Computed values

the aqueous conversion of [Cu(H2PO4)(H2O)5]⁺ (octahedral, doublet, ligand bound by 1 phosphoryl O, protonated at phosphoryl O ×2) to [Cu(H2PO4)(H2O)4]⁺ (square pyramidal, doublet, ligand bound by 1 phosphoryl O, protonated at phosphoryl O ×2), balanced by liquid water; ligand, in any protonation state: phosphate; LC-ωPBE-D3(BJ)/SMD//B3LYP-D4 with no outer waters (remark: not checked against measurements); ΔG⦵ at 25 °C -6.8 kJ/mol
aqueous conversion of [TiO(C3H2O4)(OH)2]²⁻ (distorted square pyramidal, singlet, ligand bound by 2 carboxyl O) to [TiO(C3H2O4)(OH)2(H2O)]²⁻ (octahedral, singlet, ligand bound by 2 carboxyl O), balanced by liquid water; ligand, in any protonation state: malonate; PBE0-D3(BJ)/SMD//B3LYP-D4 with no outer waters (remark: not checked against measurements); ΔG⦵ at 25 °C 22.1 kJ/mol
aqueous conversion of [Cu(C4H13N3)(H2O)2]²⁺ (square pyramidal, doublet, ligand bound by 3 amine N) to [Cu(C4H13N3)(H2O)]²⁺ (square planar, doublet, ligand bound by 3 amine N), balanced by liquid water; ligand, in any protonation state: diethylenetriamine; LC-ωPBE-D3(BJ)/SMD//B3LYP-D4 with no outer waters (remark: not checked against measurements); ΔG⦵ at 25 °C 6.8 kJ/mol
aqueous conversion of [Bi(NH3)(H2O)7]³⁺ (dodecahedral, singlet) to [Bi(NH3)(H2O)5]³⁺ (pentagonal pyramidal, singlet), equation balanced using liquid H2O; PBE0-D3(BJ)/SMD//B3LYP-D4 with no outer waters (remark: not checked against measurements); ΔG⦵ at 25 °C 12.8 kJ/mol